{"formula": "Ba2V3(PF6)F18", "sg": "R32", "xc": "hybrid DFT (HSE06)", "calculated band gap [eV]": 5.05}
{"formula": "Nb5Fe4Pd", "sg": "C2/m", "xc": "DFT (r2SCAN)", "calculated band gap [eV]": 0.00}